Relaxed structures from a DFT study of these cases:
- C on O's site with added H near the interface of amorphous HfO2 on amorphous InGaZn4O7
- C on O's site near the interface of amorphous HfO2 on amorphous InGaZn4O7

They can include metastable forms and reference structures, such as a clean host or a free molecule. Learned potentials proposed many of the starting structures, and made any amorphous part.

A periodic cell (CGa11Hf40In11O156Zn44, charge +1, net moment 1 μB), relaxed in r2SCAN:
263
Lattice="11 0 0 0 11 0 0 0 26.5684" pbc="T T T"
O 4.392 8.605 0.114
O 2.983 6.432 0.641
O 10.996 7.065 0.558
In 1.488 2.455 0.874
O 6.806 8.913 0.854
O 9.754 9.42 0.924
Zn 0.182 10.727 1.04
Zn 7.354 7.049 1.063
O 6.196 5.497 1.314
Zn 5.922 1.754 1.396
Zn 2.834 8.318 1.361
O 1.35 4.429 1.493
In 8.014 10.459 1.538
O 5.197 10.939 1.489
O 1.843 9.889 1.596
Zn 4.424 5.923 1.929
O 10.894 1.493 2.027
Zn 3.355 10.992 2.118
Zn 10.262 7.86 2.202
O 7.792 1.365 2.328
Zn 5.549 9.117 2.41
O 2.636 1.765 2.504
O 5.4 3.198 2.559
O 8.932 4.016 2.63
Zn 6.955 4.286 2.65
O 8.498 7.128 2.725
Ga 9.326 2.25 2.75
O 4.263 7.765 2.78
Zn 1.529 5.104 3.252
O 7.113 9.843 3.531
In 3.763 3.123 3.739
O 3.494 5.391 3.653
O 0.163 6.423 3.696
Zn 1.012 1.711 3.774
O 4.066 10.456 3.937
In 9.106 5.568 4.068
O 10.298 9.036 4.055
Zn 8.188 8.447 4.248
Zn 5.87 0.15 4.336
O 1.745 3.421 4.426
O 9.988 1.733 4.476
Ga 3.769 7.092 4.462
O 7.138 4.784 4.579
O 2.263 8.243 4.779
Zn 10.216 10.812 4.774
Ga 0.466 7.809 4.884
O 5.081 1.948 4.992
Ga 2.827 9.99 5.146
O 1.345 0.215 5.259
Zn 6.432 3.246 5.417
O 8.302 7.104 5.626
O 5.132 7.35 5.639
O 10.014 4.744 5.832
Zn 0.965 4.379 5.928
Zn 6.522 6.042 6.003
Zn 9.577 2.84 6.077
O 6.253 10.794 6.303
O 2.199 5.731 6.464
O 9.311 10.684 6.475
O 0.041 7.646 6.675
Zn 5.542 8.946 6.669
Zn 4.825 1.219 6.758
O 7.793 2.401 6.751
O 5.385 4.407 6.78
O 3.699 9.759 6.775
Ga 1.228 1.101 6.938
O 0.38 2.717 7.019
Ga 7.776 0.524 7.064
Zn 3.633 4.803 7.246
In 9.422 6.295 7.265
Zn 9.814 9.15 7.421
O 3.004 1.371 7.532
O 7.609 5.469 7.928
Zn 1.565 6.945 7.867
Ga 3.101 10.572 8.313
O 5.399 1.968 8.446
In 6.624 3.642 8.398
O 6.223 8.312 8.379
C 1.175 10.607 8.403
O 0.492 9.477 8.483
O 10.855 5.534 8.682
Zn 0.689 3.736 8.762
O 7.744 0.264 8.865
O 2.654 4.095 8.87
O 9.109 8.106 8.876
O 3.047 7.18 9.137
Zn 3.539 2.404 9.321
Zn 4.546 8.359 9.499
In 6.814 6.522 9.56
O 4.317 10.343 9.668
Ga 0.516 0.947 9.815
O 10.592 2.544 9.861
O 5.39 4.962 9.928
In 7.537 9.374 9.901
Zn 5.856 0.828 9.985
Zn 8.567 1.492 10.298
O 7.47 3.171 10.357
In 3.346 5.501 10.394
Ga 10.265 5.902 10.396
O 2.131 1.431 10.536
In 10.73 8.979 10.508
O 10.127 10.984 10.519
O 8.434 6.087 10.874
O 0.485 7.132 10.941
O 6.01 8.004 10.881
O 4.557 2.011 11.002
O 7.111 0.021 11.282
Zn 5.715 3.505 11.392
O 1.635 9.667 11.482
O 8.86 8.884 11.561
In 3.322 10.942 11.559
Zn 8.445 4.258 11.697
O 10.461 4.62 11.734
Zn 10.802 2.72 11.881
O 2.418 4.471 11.941
Zn 2.104 7.886 11.937
O 3.749 6.847 12.132
O 9.08 1.785 12.332
Zn 2.729 2.579 12.306
Zn 9.106 10.756 12.267
Zn 8.259 7.351 12.556
Ga 5.142 7.981 12.64
O 4.727 9.792 12.609
Zn 6.338 10.863 13.055
O 0.954 1.933 13.169
O 5.18 4.069 13.159
Zn 0.324 5.67 13.153
O 3.676 1.047 13.405
Zn 3.463 5.16 13.497
O 6.534 7.06 13.465
O 8.185 4.201 13.622
O 1.349 7.288 13.624
O 10.124 10.098 13.819
O 6.554 1.68 13.852
Ga 8.277 2.363 13.924
O 9.574 6.725 13.871
Zn 0.802 0.144 13.988
Zn 6.451 5.118 14.086
Zn 10.717 8.271 14.306
O 7.153 9.626 14.342
O 2.98 3.317 14.431
Zn 4.006 10.357 14.625
Hf 4.8 2.322 14.664
O 10.934 4.417 14.709
O 4.494 8.32 14.71
O 2.059 9.885 14.868
Hf 1.186 2.898 15.086
O 9.294 1.552 15.223
O 3.091 5.884 15.316
Hf 2.502 7.816 15.309
Hf 9.257 5.359 15.42
Hf 8.734 10.352 15.424
Hf 6.497 7.912 15.551
O 7.26 5.971 15.685
O 0.967 1.094 15.827
O 4.74 0.742 15.998
O 5.182 3.866 15.979
O 0.604 7.764 16.074
O 8.484 8.374 16.141
O 8.225 3.814 16.255
O 10.369 9.971 16.518
O 7.541 0.472 16.599
O 1.91 3.512 16.907
Hf 3.469 4.833 17.022
O 5.263 6.563 16.995
O 5.86 9.12 17.043
Hf 1.365 10.404 16.974
O 2.862 8.84 17.113
Hf 8.761 2.103 17.237
O 9.768 6.051 17.227
Hf 6.601 4.72 17.411
Hf 10.167 8.055 17.477
Hf 5.814 0.11 17.679
O 10.237 3.521 18.094
O 2.027 0.786 18.199
Hf 4.403 7.958 18.179
O 10.151 1 18.288
O 7.232 2.867 18.325
O 2.948 6.276 18.338
Hf 0.923 2.377 18.549
O 4.851 4.271 18.468
O 0.399 9.414 18.618
O 7.621 5.843 18.786
O 8.784 8.679 18.918
O 4.642 9.926 18.937
O 7.432 0.265 19.048
O 5.079 1.515 19.218
Hf 9.516 5.129 19.229
O 0.282 6.89 19.34
O 2.238 3.797 19.399
Hf 9.314 10.626 19.591
O 5.589 7.459 19.803
Hf 4.152 3.247 20.075
Hf 1.807 5.687 20.127
Hf 7.158 1.986 20.323
Hf 7.631 7.696 20.261
O 8.603 3.645 20.39
Hf 1.042 8.774 20.396
O 0.562 2 20.529
O 2.362 10.321 20.594
Hf 4.318 10.977 20.566
O 2.716 7.592 20.657
O 10.89 4.699 20.765
O 8.938 1.133 20.853
O 8.953 6.426 20.936
O 5.863 3.42 21.114
O 10.831 10.334 21.055
O 3.307 1.683 21.184
O 3.603 5.07 21.199
O 8.306 9.517 21.29
O 6.122 0.527 21.452
Hf 9.958 2.744 21.595
Hf 4.67 7.336 21.653
Hf 1.549 0.741 21.835
O 4.698 9.423 21.864
O 6.692 7.948 22.136
O 10.933 7.962 22.074
O 1.394 5.918 22.318
Hf 10.184 5.898 22.483
O 7.847 2.521 22.674
O 5.727 5.866 22.676
Hf 6.578 10.008 22.682
Hf 9.875 9.84 22.866
O 10.815 1.145 22.962
O 1.728 3.237 22.963
Hf 6.525 4.05 22.974
O 1.574 9.707 23.005
Hf 2.954 4.663 23.132
O 10.292 3.932 23.231
O 8.259 5.459 23.418
O 3.565 7.29 23.363
Hf 1.534 7.689 23.457
O 4.612 3.461 23.639
O 8.262 10.854 23.561
O 2.358 0.976 23.776
O 8.838 8.223 23.781
Hf 7.102 7.051 24.079
O 5.704 0.574 24.248
Hf 0.522 2.461 24.499
O 10.967 6.69 24.481
O 6.045 8.861 24.481
Hf 7.754 1.485 24.643
O 10.748 9.655 24.768
Hf 4.043 1.863 24.852
Zn 9.123 4.128 24.919
O 2.47 5.654 24.851
O 7.175 3.556 24.973
Hf 1.82 10.413 24.979
O 9.532 2.071 25.123
O 5.608 6.1 25.273
O 2.136 8.397 25.286
Hf 3.923 7.145 25.448
O 2.376 2.893 25.604
Hf 9.866 8.039 25.647
O 3.639 0.003 25.775
O 10.965 4.082 25.767
O 8.216 6.923 25.889
Hf 5.556 10.17 26.021
O 0.816 0.843 26.061
O 7.287 0.368 26.31
Zn 5.9 4.368 26.253
O 5.093 2.579 26.381
Hf 1.119 5.58 26.41

A periodic cell (CGa11Hf40In11O156Zn44, charge +1, net moment 1 μB), relaxed in r2SCAN:
263
Lattice="11 0 0 0 11 0 0 0 26.5684" pbc="T T T"
O 4.377 8.581 0.142
O 2.944 6.441 0.648
O 10.955 7.086 0.556
In 1.487 2.469 0.857
O 6.768 8.931 0.901
O 9.714 9.46 0.893
Zn 7.345 7.075 1.104
Zn 0.155 10.751 1.054
O 6.177 5.524 1.316
Zn 5.901 1.749 1.424
Zn 2.828 8.324 1.422
O 1.291 4.436 1.468
O 5.153 10.936 1.538
O 1.833 9.911 1.558
In 7.978 10.474 1.577
Zn 4.42 5.986 1.942
O 10.873 1.532 2.034
Zn 3.315 0.003 2.176
Zn 10.182 7.898 2.181
O 7.8 1.396 2.315
O 2.625 1.806 2.49
Zn 5.519 9.091 2.474
O 5.413 3.208 2.569
O 8.904 4.078 2.672
Zn 6.933 4.333 2.68
Ga 9.305 2.312 2.757
O 8.435 7.215 2.78
O 4.208 7.77 2.873
Zn 1.479 5.129 3.212
O 3.465 5.366 3.577
O 7.016 9.897 3.567
In 3.742 3.17 3.716
O 0.125 6.465 3.664
Zn 0.987 1.778 3.755
O 10.255 9.116 3.954
In 9.07 5.657 4.104
O 3.962 10.558 4.051
Zn 5.778 0.171 4.392
O 1.719 3.474 4.426
Zn 8.178 8.613 4.392
O 9.945 1.819 4.502
O 7.104 4.881 4.611
Ga 3.635 6.986 4.574
O 2.194 8.296 4.689
Zn 10.113 10.891 4.71
Ga 0.394 7.898 4.8
O 5.069 2.039 5.001
O 1.241 0.246 5.154
Ga 2.723 10.003 5.205
Zn 6.381 3.359 5.44
O 8.322 7.168 5.669
O 5.036 7.342 5.721
Zn 1.044 4.569 5.897
O 10.065 4.864 5.856
O 8.772 10.407 6.042
Zn 9.546 2.98 6.079
Zn 6.541 6.134 6.079
O 2.394 5.97 6.177
O 5.941 10.815 6.419
O 0.122 7.836 6.631
O 7.741 2.407 6.739
Ga 1.151 1.149 6.807
Zn 4.726 1.385 6.754
Zn 5.33 8.929 6.798
O 5.358 4.479 6.869
Ga 7.607 0.497 6.951
O 0.401 2.804 6.958
O 3.268 9.442 6.953
In 9.489 6.466 7.305
Zn 2.062 7.63 7.327
Zn 9.903 9.454 7.297
O 2.923 1.151 7.376
Zn 3.724 5.298 7.44
O 7.635 5.528 7.952
C 0.359 10.608 7.955
In 6.615 3.678 8.405
O 6.244 8.318 8.412
O 5.256 2.045 8.521
Ga 2.939 10.604 8.475
O 1.236 9.713 8.626
Zn 0.658 3.843 8.672
O 10.688 5.499 8.714
O 3.357 6.984 8.729
O 7.715 0.28 8.765
O 9.274 8.317 8.79
O 2.607 4.187 8.882
Zn 3.408 2.476 9.272
Ga 0.386 0.969 9.545
In 6.807 6.51 9.599
Zn 4.578 8.283 9.669
O 4.284 10.252 9.687
Zn 5.778 0.683 9.759
O 10.7 2.608 9.834
In 7.604 9.394 9.849
O 2.203 0.916 9.882
O 5.349 4.993 10.015
In 10.746 8.999 10.309
Zn 8.363 1.411 10.412
O 7.414 3.179 10.393
In 3.268 5.61 10.393
Ga 10.345 5.947 10.434
O 10.141 10.994 10.456
O 0.611 7.229 10.845
O 8.503 6.147 10.87
O 6.242 8.052 10.936
O 4.193 2.177 11.081
O 6.971 0.086 11.152
Zn 5.633 3.487 11.377
O 3.752 7.374 11.547
O 8.941 8.954 11.531
In 3.367 0.048 11.589
Zn 8.489 4.309 11.636
O 10.527 4.62 11.714
Zn 10.788 2.681 11.806
O 1.563 9.921 11.873
O 2.448 4.738 12.136
Zn 2.024 8.073 12.073
O 9.107 1.682 12.331
Zn 9.402 10.714 12.312
Zn 2.805 2.734 12.405
Zn 8.291 7.421 12.526
Ga 5.186 8.031 12.601
O 4.793 9.842 12.623
O 1.073 1.887 12.954
Zn 6.449 10.851 13.005
Zn 0.64 5.46 13.103
O 5.177 4.046 13.202
O 6.554 7.035 13.408
O 3.729 0.996 13.479
O 8.219 4.149 13.544
O 1.45 7.166 13.663
Zn 1.06 10.899 13.682
Zn 3.525 5.016 13.794
O 9.568 6.692 13.849
O 6.584 1.661 13.858
Ga 8.309 2.328 13.924
O 10.23 9.998 13.897
Zn 6.521 5.119 13.979
Zn 10.763 8.136 14.307
O 7.213 9.596 14.297
O 2.952 3.202 14.423
O 10.956 4.294 14.616
O 4.529 8.158 14.605
Zn 4.098 10.29 14.601
Hf 4.829 2.247 14.721
O 2.214 9.738 14.84
Hf 1.126 2.692 15.005
O 9.377 1.554 15.21
Hf 9.292 5.282 15.318
Hf 2.59 7.73 15.367
Hf 8.789 10.312 15.423
O 3.061 5.765 15.496
Hf 6.549 7.858 15.525
O 1.008 0.843 15.581
O 7.283 5.91 15.613
O 4.773 0.684 16.023
O 5.073 3.789 16.061
O 0.658 7.892 16.093
O 8.496 8.342 16.134
O 8.196 3.759 16.192
O 7.569 0.463 16.561
O 10.305 9.969 16.661
O 1.819 3.309 16.818
Hf 1.358 10.269 16.865
O 5.386 6.58 16.999
O 5.868 9.114 16.979
O 9.815 6.004 17.1
O 2.944 8.768 17.119
Hf 8.751 2.092 17.231
Hf 3.361 4.645 17.196
Hf 6.605 4.722 17.372
Hf 10.175 7.984 17.499
Hf 5.855 0.072 17.675
O 1.951 0.698 18.082
O 10.243 3.503 18.064
Hf 4.48 7.919 18.178
O 10.152 1.012 18.308
O 7.245 2.866 18.321
O 2.982 6.258 18.372
Hf 0.897 2.294 18.527
O 4.895 4.286 18.52
O 0.489 9.282 18.62
O 7.687 5.817 18.727
O 8.81 8.648 18.933
O 7.467 0.271 19.031
O 4.721 9.882 18.961
O 5.091 1.496 19.208
O 2.313 3.817 19.203
Hf 9.57 5.114 19.185
O 0.208 6.73 19.247
Hf 9.321 10.607 19.586
O 5.623 7.417 19.832
Hf 4.185 3.237 20.103
Hf 1.8 5.664 20.118
Hf 7.194 1.994 20.325
Hf 7.659 7.683 20.295
O 8.637 3.626 20.385
Hf 1.096 8.821 20.427
O 0.615 2.001 20.521
O 2.395 10.344 20.594
Hf 4.359 10.977 20.562
O 2.701 7.551 20.689
O 10.925 4.653 20.761
O 8.96 1.118 20.861
O 8.95 6.382 20.95
O 10.851 10.348 21.042
O 5.89 3.415 21.12
O 3.335 1.682 21.184
O 3.542 4.968 21.217
O 8.327 9.509 21.288
O 6.151 0.519 21.447
Hf 9.991 2.74 21.584
Hf 4.684 7.353 21.679
Hf 1.577 0.757 21.863
O 4.705 9.427 21.877
O 10.941 7.949 22.05
O 6.701 7.963 22.164
O 1.38 5.888 22.334
Hf 10.182 5.883 22.493
O 7.838 2.522 22.684
O 5.734 5.865 22.65
Hf 6.582 10.018 22.714
O 1.687 3.164 22.93
Hf 9.889 9.849 22.859
O 10.821 1.124 22.967
Hf 6.52 4.049 22.995
O 1.569 9.694 22.989
O 10.276 3.922 23.226
Hf 2.902 4.602 23.15
O 3.568 7.289 23.373
O 8.254 5.46 23.457
Hf 1.535 7.672 23.45
O 4.597 3.45 23.637
O 8.272 10.859 23.567
O 2.394 0.94 23.78
O 8.838 8.234 23.779
Hf 7.097 7.059 24.101
O 5.704 0.57 24.243
Hf 0.492 2.446 24.515
O 10.953 6.7 24.48
O 6.041 8.869 24.506
Hf 7.738 1.478 24.659
O 2.445 5.651 24.847
O 10.753 9.669 24.762
Hf 4.053 1.847 24.864
Zn 9.105 4.126 24.92
O 7.158 3.546 24.99
Hf 1.821 10.401 24.99
O 9.519 2.065 25.138
O 5.591 6.086 25.261
O 2.129 8.39 25.278
Hf 3.902 7.131 25.465
O 2.364 2.896 25.567
Hf 9.848 8.071 25.647
O 10.949 4.091 25.747
O 3.638 10.995 25.792
O 8.187 6.974 25.911
O 0.813 0.851 26.058
Hf 5.537 10.153 26.066
O 7.255 0.368 26.328
Zn 5.886 4.369 26.28
O 5.076 2.577 26.397
Hf 1.083 5.608 26.402

A periodic cell (CGa11Hf40In11O156Zn44, charge +1, net moment 1 μB), relaxed in r2SCAN:
263
Lattice="11 0 0 0 11 0 0 0 26.5684" pbc="T T T"
O 4.398 8.603 0.12
O 2.966 6.459 0.639
O 10.971 7.091 0.55
In 1.514 2.481 0.844
O 6.8 8.949 0.884
O 9.748 9.466 0.889
Zn 0.198 10.752 1.044
Zn 7.351 7.086 1.082
O 6.197 5.527 1.304
Zn 5.919 1.773 1.406
Zn 2.854 8.346 1.386
O 1.33 4.448 1.475
In 8.014 10.498 1.542
O 5.181 10.957 1.522
O 1.857 9.918 1.613
Zn 4.432 5.972 1.911
O 10.899 1.545 2.009
Zn 3.352 0.015 2.186
Zn 10.208 7.893 2.174
O 7.817 1.411 2.299
O 2.669 1.823 2.473
Zn 5.561 9.14 2.456
O 5.436 3.222 2.573
Ga 9.33 2.316 2.739
O 8.926 4.081 2.663
Zn 6.957 4.349 2.671
O 8.461 7.186 2.762
O 4.28 7.782 2.816
Zn 1.511 5.132 3.23
O 3.495 5.397 3.599
O 7.093 9.91 3.563
Zn 1.023 1.786 3.713
In 3.772 3.177 3.723
O 0.141 6.447 3.68
O 10.275 9.091 3.962
O 4.059 10.486 4.033
In 9.099 5.633 4.112
Zn 8.197 8.542 4.311
Zn 5.85 0.186 4.385
O 1.752 3.475 4.433
O 9.973 1.81 4.473
Ga 3.742 7.053 4.49
O 7.121 4.88 4.611
O 2.242 8.251 4.677
Zn 10.154 10.881 4.665
Ga 0.431 7.88 4.806
O 1.324 0.222 5.01
O 5.092 2.016 4.995
Ga 2.775 9.971 5.167
Zn 6.412 3.338 5.424
O 8.354 7.17 5.666
O 5.081 7.364 5.704
Zn 1.022 4.507 5.933
O 10.057 4.829 5.874
Zn 9.569 2.926 6.085
Zn 6.555 6.121 6.09
O 8.97 10.544 6.175
O 2.316 5.91 6.323
O 6.037 10.819 6.403
O 0.134 7.853 6.634
Ga 1.172 1.061 6.689
Zn 4.753 1.342 6.755
O 7.754 2.423 6.752
O 5.359 4.447 6.832
Zn 5.384 8.964 6.755
O 3.289 9.448 6.938
Ga 7.666 0.527 7.019
O 0.407 2.717 6.954
In 9.493 6.439 7.314
Zn 9.938 9.382 7.308
O 2.93 1.165 7.355
Zn 3.646 5.029 7.354
Zn 2.069 7.591 7.404
O 7.6 5.544 7.936
C 0.425 10.751 7.998
In 6.599 3.669 8.405
O 6.314 8.345 8.375
Ga 2.866 10.603 8.45
O 5.255 2.032 8.508
O 1.154 9.663 8.598
Zn 0.617 3.782 8.683
O 10.658 5.46 8.731
O 7.745 0.293 8.821
O 9.343 8.355 8.827
O 2.583 4.144 8.854
O 3.253 7.134 8.944
Zn 3.351 2.409 9.254
Ga 0.226 0.927 9.544
Zn 4.619 8.372 9.51
In 6.756 6.494 9.604
O 4.236 10.289 9.651
Zn 5.703 0.734 9.85
O 2.107 0.879 9.877
O 10.621 2.596 9.857
In 7.612 9.392 9.868
O 5.299 4.968 9.956
O 7.364 3.18 10.398
In 3.229 5.583 10.39
Ga 10.294 5.92 10.449
In 10.801 9.012 10.428
Zn 8.316 1.415 10.457
O 10.107 10.966 10.615
O 8.44 6.136 10.869
O 0.564 7.17 10.916
O 6.042 8.017 10.886
O 4.194 2.108 11.04
O 6.92 0.051 11.178
Zn 5.585 3.486 11.36
In 3.281 0.002 11.571
O 8.868 8.902 11.55
Zn 8.422 4.292 11.666
O 10.427 4.589 11.735
Zn 10.751 2.652 11.826
O 1.548 9.772 11.846
O 2.291 4.597 12.011
O 3.708 6.901 12.095
Zn 2.051 7.947 12.128
O 9.038 1.693 12.357
Zn 2.778 2.69 12.38
Zn 9.26 10.689 12.363
Zn 8.274 7.379 12.562
Ga 5.141 7.978 12.627
O 4.698 9.775 12.585
O 1.039 1.824 12.957
Zn 6.336 10.836 13.019
Zn 0.543 5.45 13.104
O 5.125 4.062 13.157
O 6.537 7.045 13.436
O 3.697 0.974 13.456
O 8.152 4.155 13.578
Zn 3.463 5.17 13.566
O 1.363 7.128 13.73
Zn 0.994 10.891 13.692
O 6.521 1.664 13.843
Ga 8.247 2.332 13.945
O 9.549 6.668 13.868
O 10.186 9.987 13.9
Zn 6.446 5.112 14.017
Zn 10.723 8.134 14.342
O 7.166 9.618 14.302
O 2.934 3.251 14.367
O 10.909 4.262 14.627
Zn 4.049 10.294 14.62
Hf 4.779 2.277 14.696
O 4.516 8.235 14.694
O 2.153 9.734 14.828
Hf 1.134 2.705 14.984
O 9.322 1.541 15.216
Hf 9.258 5.269 15.337
O 3.092 5.781 15.408
Hf 2.565 7.734 15.387
Hf 8.744 10.33 15.421
Hf 6.512 7.868 15.544
O 0.985 0.869 15.6
O 7.257 5.916 15.632
O 4.728 0.711 16.02
O 5.092 3.806 16.03
O 0.641 7.921 16.136
O 8.471 8.35 16.126
O 8.173 3.755 16.212
O 7.517 0.483 16.552
O 10.264 9.99 16.656
O 1.837 3.331 16.798
Hf 1.319 10.288 16.87
O 5.353 6.591 17.005
O 5.864 9.125 17.012
Hf 3.373 4.678 17.11
O 9.794 6.017 17.112
O 2.911 8.803 17.136
Hf 8.723 2.084 17.246
Hf 6.593 4.735 17.385
Hf 10.133 8.008 17.495
Hf 5.823 0.095 17.666
O 1.941 0.71 18.084
O 10.236 3.518 18.064
Hf 4.45 7.943 18.184
O 10.151 1.03 18.301
O 7.234 2.898 18.342
O 2.949 6.262 18.31
Hf 0.899 2.317 18.51
O 4.869 4.298 18.489
O 0.408 9.34 18.64
O 7.674 5.844 18.742
O 8.768 8.673 18.922
O 7.479 0.312 19.008
O 4.704 9.9 18.966
O 5.082 1.509 19.203
O 2.295 3.822 19.212
Hf 9.563 5.126 19.183
O 0.214 6.775 19.258
Hf 9.332 10.619 19.574
O 5.611 7.427 19.821
Hf 4.173 3.251 20.076
Hf 1.808 5.679 20.081
Hf 7.194 2.006 20.326
Hf 7.646 7.682 20.275
O 8.635 3.648 20.392
Hf 1.084 8.82 20.411
O 0.612 2.013 20.511
O 2.723 7.572 20.624
O 2.388 10.348 20.578
Hf 4.351 10.992 20.561
O 10.927 4.672 20.75
O 8.966 1.131 20.854
O 8.959 6.404 20.94
O 10.855 10.361 21.047
O 5.879 3.431 21.106
O 3.325 1.697 21.173
O 3.549 5.001 21.191
O 8.326 9.522 21.284
O 6.152 0.528 21.436
Hf 9.996 2.751 21.572
Hf 4.678 7.37 21.663
Hf 1.573 0.761 21.841
O 4.705 9.441 21.875
O 6.701 7.97 22.147
O 10.94 7.972 22.053
O 1.388 5.925 22.314
Hf 10.193 5.893 22.47
O 5.724 5.881 22.647
O 7.832 2.529 22.67
Hf 6.591 10.024 22.693
Hf 9.881 9.864 22.847
O 1.698 3.211 22.932
O 10.83 1.143 22.961
Hf 6.52 4.066 22.973
O 1.601 9.706 22.98
Hf 2.918 4.643 23.129
O 10.281 3.936 23.219
O 8.256 5.475 23.434
O 3.558 7.302 23.357
Hf 1.525 7.693 23.456
O 4.602 3.472 23.628
O 8.272 10.873 23.559
O 2.397 0.972 23.762
O 8.834 8.252 23.777
Hf 7.103 7.069 24.085
O 5.708 0.591 24.238
Hf 0.506 2.467 24.5
O 10.953 6.706 24.476
O 6.046 8.883 24.491
Hf 7.747 1.501 24.639
O 10.77 9.666 24.739
Hf 4.059 1.869 24.848
O 2.452 5.67 24.842
Zn 9.114 4.146 24.908
O 7.166 3.566 24.972
Hf 1.835 10.422 24.963
O 9.528 2.084 25.123
O 5.599 6.106 25.256
O 2.139 8.411 25.281
Hf 3.913 7.153 25.445
O 2.374 2.913 25.563
Hf 9.857 8.075 25.634
O 10.959 4.103 25.749
O 3.646 0.013 25.778
O 8.2 6.971 25.898
O 0.829 0.856 26.047
Hf 5.551 10.177 26.042
O 7.269 0.389 26.311
Zn 5.898 4.384 26.258
O 5.082 2.598 26.389
Hf 1.1 5.611 26.402
